Vacancy-trapped phosphorus in wolfram (Pm-3n) (the lowest of the inequivalent W sites, P next to 10 W) was studied in r2SCAN+rVV10 on rescaled r2SCAN geometries (remark: not checked against measurements), where its binding energy Eb between the vacancy and the P interstitial (zero-point vibrations omitted, positive if binding is favourable) equals 6.91 eV and its vacancy trap binding energy for the phosphorus interstitial (attraction positive, r2SCAN ZPVE included) equals 6.95 eV.

P at a vacancy trap on the N sublattice of dititanium nitride (P42/mnm) (P next to 6 Ti) was studied in DFT-r2SCAN (remark: not checked against measurements; the lowest interstitial has a host atom off its site, which may take a high barrier to reach; in the undisturbed crystal it would dissolve less, bind to vacancies more strongly and perhaps move faster), where its binding energy Eb between the vacancy and the P interstitial (zero-point vibrations omitted, positive if binding is favourable) equals 1.94 eV and its vacancy trapping energy of interstitial phosphorus with zero-point correction (positive when trapping is favorable) equals 1.94 eV.